Simulation summary

transition-state theory on rev-vdW-DF2//r²SCAN+rVV10 predicts that the reaction O-H* + Hf(NMe2)4 → O-Hf(NMe2)3* + HNMe2 (Hf(NMe2)4 = tetrakis(dimethylamido)hafnium) at a full inhibitor layer of (dimethylamino)trimethylsilane (bound by SiMe3(NMe2) + H* → SiC3H9* + C2H7N; 3.4 per nm²), less one molecule per cell, on amorphous TiO₂ with 4.1 OH/nm² (cell footprint 1.46 nm², gas pressure set to 10 Pa) (remark: not checked against measurements; one patch of a glass that a learned potential made; with estimated vibrations) has a log10 of the net rate per site in s⁻¹ at 150 °C, ignoring competing reactions of 1.6, a log10 of the net rate per site in s⁻¹ at 250 °C, ignoring competing reactions of 0.1 and a log10 of the net rate per site in s⁻¹ at 350 °C, ignoring competing reactions of -0.9. transition-state theory on r²SCAN+rVV10 gives the reaction [C6H5N]H* + HfCpCl3 → [C6H5N]Hf(C5H5)Cl2* + HCl (HfCpCl3 = trichloro(cyclopentadienyl)hafnium) at a full inhibitor layer of aniline (bound by aniline → C6H6N* + ½ H2; 1.9 per nm²) on bare Ru(0001) (1.57 nm² cell, gas at 10 Pa) (remark: not checked against measurements; a higher saddle may lie on the way; from a constrained structure, not a true saddle; other bonds change too; the true top may be higher; with estimated vibrations) a log10 of the net rate per site in s⁻¹ at 150 °C, ignoring competing reactions of -8.2, a log10 of the net rate per site in s⁻¹ at 250 °C, ignoring competing reactions of -4.1 and a log10 of the net rate per site in s⁻¹ at 350 °C, ignoring competing reactions of -1.4. transition-state theory on rev-vdW-DF2//r²SCAN+rVV10 predicts that the reaction Ti(NMe2)4 → C8H23N4Ti* + H* (by C-H scission; Ti(NMe2)4 = tetrakis(dimethylamido)titanium) on bare Co(0001) slab (cell footprint 0.84 nm², gas pressure set to 10 Pa) (remark: this method missed its lab check on sticking probabilities; assumes that the H is carried off; crowded by its periodic images; with estimated vibrations) has a log10 of the net rate per site in s⁻¹ at 150 °C, ignoring competing reactions of 4.2, a log10 of the net rate per site in s⁻¹ at 250 °C, ignoring competing reactions of 4.2, a log10 of the net rate per site in s⁻¹ at 350 °C, ignoring competing reactions of 4.1 and a log10 of the net rate per site in s⁻¹ at 450 °C, ignoring competing reactions of 3.7. transition-state theory on optB88-vdW//r²SCAN+rVV10 gives the reaction Ru(dmbd)(CO)3 → Ru(dmbd)(CO)2* + CO* (Ru(dmbd)(CO)3 = tricarbonyl(2,3-dimethylbutadiene)ruthenium) at a full inhibitor layer of butylphosphonic acid (bound by BuPO3H2 → PC4H10O3* + ½ H2; 5.4 per nm²) on bare Cu(111) slab (cell footprint 1.48 nm², gas pressure set to 10 Pa) (remark: not checked against measurements; a surface atom is drawn up, over an unknown barrier; from a constrained structure, not a true saddle; the final products' energy is unknown; the inhibitors move aside, over an unknown barrier; with estimated vibrations) a log10 of the net rate per site in s⁻¹ at 150 °C, ignoring competing reactions of -40.9, a log10 of the net rate per site in s⁻¹ at 250 °C, ignoring competing reactions of -33.8 and a log10 of the net rate per site in s⁻¹ at 350 °C, ignoring competing reactions of -28.9. transition-state theory on ωB97M-V//r²SCAN+rVV10 gives the reaction C-H* + RuO4 → C-(RuO4·H)* at a full inhibitor layer of (dimethylamino)trimethylsilane (bound by SiMe3(NMe2) + H* → SiC3H9* + C2H7N; 0.7 per nm²) on methylated amorphous SiO₂ with 2.8 Si-CH₃/nm² and 1.4 OH/nm² (model of SiOCH) (cell footprint 1.45 nm², gas pressure set to 10 Pa) (remark: not checked against measurements; its electronic state is in doubt; one patch of a glass that a learned potential made; the product can fall back, so it assumes a further step that takes 1 s; the slab may have a lower form; with estimated vibrations) a log10 of the net rate per site in s⁻¹ at 150 °C, ignoring competing reactions of -8.7, a log10 of the net rate per site in s⁻¹ at 250 °C, ignoring competing reactions of -6.9 and a log10 of the net rate per site in s⁻¹ at 350 °C, ignoring competing reactions of -5.7. transition-state theory on rev-vdW-DF2//r²SCAN+rVV10 predicts that the reaction [C6H6N]* + HfCp2Cl2 → Cl* + [C6H6N]Hf(C5H5)2Cl (HfCp2Cl2 = dichlorobis(cyclopentadienyl)hafnium) at a full inhibitor layer of aniline (bound by aniline + OH* → C6H6N* + H2O; 4.2 per nm²), less one molecule per cell, on amorphous HfO₂ with 6.7 OH/nm² (cell footprint 1.19 nm², gas pressure set to 10 Pa) (remark: not checked against measurements; from a constrained structure, not a true saddle; one patch of a glass that a learned potential made; with estimated vibrations) has a log10 of the net rate per site in s⁻¹ at 150 °C, ignoring competing reactions of -16.9, a log10 of the net rate per site in s⁻¹ at 250 °C, ignoring competing reactions of -13.8 and a log10 of the net rate per site in s⁻¹ at 350 °C, ignoring competing reactions of -11.6. transition-state theory on r²SCAN+rVV10 predicts that the reaction [C5H4N]* + MoO2Cl2 → Cl* + [C5H4N]MoO2Cl* at a full inhibitor layer of pyridine (bound by pyridine → C5H4N* + H*; 3.8 per nm²) on bare (001) face of TiSi₂ in the C54 structure (Strukturbericht notation) (cell footprint 1.57 nm², gas pressure set to 10 Pa) (remark: not checked against measurements; from a constrained structure, not a true saddle; the adsorbed precursor is ionized, so this holds only at about one per cell; the product can fall back, so it assumes a further step that takes 1 s; the slab has a lower form; with estimated vibrations) has a log10 of the net rate per site in s⁻¹ at 250 °C, ignoring competing reactions of -12.3, a log10 of the net rate per site in s⁻¹ at 400 °C, ignoring competing reactions of -12.6 and a log10 of the net rate per site in s⁻¹ at 550 °C, ignoring competing reactions of -12.9. transition-state theory on rev-vdW-DF2//r²SCAN+rVV10 predicts that the reaction [C2H2N3]* + Hf(NMe2)4 → NMe2* + [C2H2N3]Hf(NMe2)3 (Hf(NMe2)4 = tetrakis(dimethylamido)hafnium) at a full inhibitor layer of 1,2,4-triazole (bound by triazole + NH2* → C2H2N3* + NH3; 3.4 per nm²), less one molecule per cell, on non-crystalline Si₃N₄ with 4.3 surface NH₂ and 4.3 surface NH per square nanometer (cell footprint 1.16 nm², gas pressure set to 10 Pa) (remark: not checked against measurements; its edge-sharing tetrahedra may be unusually reactive; one patch of a glass that a learned potential made; the slab has a lower form; with estimated vibrations) has a log10 of the net rate per site in s⁻¹ at 150 °C, ignoring competing reactions of -16.6, a log10 of the net rate per site in s⁻¹ at 250 °C, ignoring competing reactions of -14.5 and a log10 of the net rate per site in s⁻¹ at 350 °C, ignoring competing reactions of -13.0. transition-state theory on HSE06-D3(BJ)//r²SCAN+rVV10 predicts that the reaction Si-H* + SnCl4 → Si-SnCl3* + HCl on Si(110), with one H on each top Si atom (1.25 nm² cell, gas at 10 Pa) (remark: r2SCAN+rVV10 missed its lab check on sticking probabilities; with estimated vibrations) has a log10 of the net rate per site in s⁻¹ at 150 °C, ignoring competing reactions of -16.5, a log10 of the net rate per site in s⁻¹ at 250 °C, ignoring competing reactions of -13.4, a log10 of the net rate per site in s⁻¹ at 350 °C, ignoring competing reactions of -11.2 and a log10 of the net rate per site in s⁻¹ at 450 °C, ignoring competing reactions of -9.6. transition-state theory on HSE06-D3(BJ)//r²SCAN+rVV10 gives the reaction [C6H6N]* + Hf(NMe2)4 → NMe2* + [C6H6N]Hf(NMe2)3* (Hf(NMe2)4 = tetrakis(dimethylamido)hafnium) at a full inhibitor layer of aniline (bound by aniline + OH* → C6H6N* + H2O; 2.3 per nm²) on hydroxylated m-ZrO₂(-111) with 4.5 bridging OH/nm² (cell footprint 1.33 nm², gas pressure set to 10 Pa) (remark: not checked against measurements; from a constrained structure, not a true saddle; in the adsorbed product the ligand only bridges to the surface; the product can fall back, so it assumes a further step that takes 1 s; the top may be a constrained point on the way into the layer; with estimated vibrations) a log10 of the net rate per site in s⁻¹ at 150 °C, ignoring competing reactions of -11.2, a log10 of the net rate per site in s⁻¹ at 250 °C, ignoring competing reactions of -13.2 and a log10 of the net rate per site in s⁻¹ at 350 °C, ignoring competing reactions of -14.5. transition-state theory on optB88-vdW//r²SCAN+rVV10 predicts that the reaction [C3H8N]* + HfCl4 → Cl* + [C3H8N]HfCl3* at a full inhibitor layer of trimethylamine (bound by NMe3 → C3H8N* + ½ H2; 3.4 per nm²) on bare W(110) (1.48 nm² cell, gas at 10 Pa) (remark: not checked against measurements; a product has no bond to the surface, and might desorb; includes a rearrangement of the surface; the product can fall back, so it assumes a further step that takes 1 s; the top may be a constrained point on the way into the layer; with estimated vibrations) has a log10 of the net rate per site in s⁻¹ at 150 °C, ignoring competing reactions of -4.9, a log10 of the net rate per site in s⁻¹ at 250 °C, ignoring competing reactions of -6.7 and a log10 of the net rate per site in s⁻¹ at 350 °C, ignoring competing reactions of -7.8. transition-state theory on rev-vdW-DF2//r²SCAN+rVV10 gives the reaction SiMe2(tBu)(NMe2) → SiMe2(tBu)* + NMe2* (SiMe2(tBu)(NMe2) = (tert-butyl)(dimethylamino)dimethylsilane) on clean (100) surface of TiN (cell footprint 1.16 nm², gas pressure set to 10 Pa) (remark: this method missed its lab check on sticking probabilities; the product can fall back, so it assumes a further step that takes 1 s) a log10 of the net rate per site in s⁻¹ at 150 °C, ignoring competing reactions of -12.5, a log10 of the net rate per site in s⁻¹ at 250 °C, ignoring competing reactions of -12.7, a log10 of the net rate per site in s⁻¹ at 350 °C, ignoring competing reactions of -13.0 and a log10 of the net rate per site in s⁻¹ at 450 °C, ignoring competing reactions of -13.2. transition-state theory on r²SCAN+rVV10 predicts that the reaction [C2H3O2]* + HfCl4 → Cl* + [C2H3O2]HfCl3* at a full inhibitor layer of acetic acid (bound by AcOH + OH* → C2H3O2* + H2O; 3.9 per nm²), less one molecule per cell, on amorphous Ta₂O₅ with 4.7 OH/nm² (cell footprint 1.27 nm², gas pressure set to 10 Pa) (remark: not checked against measurements; from a constrained structure, not a true saddle; in the adsorbed product the ligand only bridges to the surface; one patch of a glass that a learned potential made; the product can fall back, so it assumes a further step that takes 1 s; the slab has a lower form; with estimated vibrations) has a log10 of the net rate per site in s⁻¹ at 150 °C, ignoring competing reactions of 0.2, a log10 of the net rate per site in s⁻¹ at 250 °C, ignoring competing reactions of 0.2 and a log10 of the net rate per site in s⁻¹ at 350 °C, ignoring competing reactions of 0.1. transition-state theory on optB88-vdW//r²SCAN+rVV10 gives the reaction O-H* + Ru(PhEt)(Et-chd) → O-Ru(PhEt)(Et-chd·H)* (Ru(PhEt)(Et-chd) = (1-ethyl-1,4-cyclohexadiene)(ethylbenzene)ruthenium) on model native oxide of Cu: Cu₂O(100), bridging OH coverage 5.6 per nm² (cell footprint 1.43 nm², gas pressure set to 10 Pa) (remark: r2SCAN+rVV10 missed its lab check on sticking probabilities; a lower path may exist; crowded by its periodic images; the product can fall back, so it assumes a further step that takes 1 s) a log10 of the net rate per site in s⁻¹ at 150 °C, ignoring competing reactions of -10.9, a log10 of the net rate per site in s⁻¹ at 250 °C, ignoring competing reactions of -11.9, a log10 of the net rate per site in s⁻¹ at 350 °C, ignoring competing reactions of -12.5 and a log10 of the net rate per site in s⁻¹ at 450 °C, ignoring competing reactions of -13.0. transition-state theory on rev-vdW-DF2//r²SCAN+rVV10 predicts that the reaction O-H* + MoO2Cl2 → O-MoO2Cl* + HCl at a full inhibitor layer of methanethiol (bound by MeSH + OH* → CH3S* + H2O; 4.5 per nm²) on amorphous Al₂O₃ with 7.2 OH/nm² (cell footprint 1.11 nm², gas pressure set to 10 Pa) (remark: not checked against measurements; one patch of a glass that a learned potential made; the slab has a lower form; with estimated vibrations) has a log10 of the net rate per site in s⁻¹ at 250 °C, ignoring competing reactions of -5.5, a log10 of the net rate per site in s⁻¹ at 400 °C, ignoring competing reactions of -4.3 and a log10 of the net rate per site in s⁻¹ at 550 °C, ignoring competing reactions of -3.6. transition-state theory on rev-vdW-DF2//r²SCAN+rVV10 gives the reaction MoO2Cl2 → MoO2Cl* + Cl* on CoSi₂(111) terminating in a Si-Co-Si sandwich layer, without adsorbates (cell footprint 1.10 nm², gas pressure set to 10 Pa) (remark: this method missed its lab check on sticking probabilities; a higher saddle may lie on the way; other bonds change too; the adsorbed molecule has a nearly broken bond; the product can fall back, so it assumes a further step that takes 1 s) a log10 of the net rate per site in s⁻¹ at 150 °C, ignoring competing reactions of -2.0, a log10 of the net rate per site in s⁻¹ at 250 °C, ignoring competing reactions of -1.7, a log10 of the net rate per site in s⁻¹ at 350 °C, ignoring competing reactions of -1.4 and a log10 of the net rate per site in s⁻¹ at 450 °C, ignoring competing reactions of -1.3.